[vdW-DF2] ScSbNi2O6 (R3, #146) (remark: not the ground state): net moment = 0.40 μB per atom
[LDA (VWN)] Ti3Mg2 (R-3m, #166), under biaxial strain of -1.6% in the (0001) plane: net moment = 0.30 μB per atom